First-principles data

Crystal & Symmetry & Case & Theory & Remark & Result \\
\hline
Ta2O5 & Cmmm & neutral O vacancy (site 1 of 3), 28-atom cell, Ta-rich & LDA & doubtful: it includes the strain energy of another functional's geometry & defect formation energy 2.01 eV \\
Zr2CN & P4/mmm & - & r²SCAN+SOC & doubtful: it includes the strain energy of another functional's geometry & energy of formation -1.55 eV/atom \\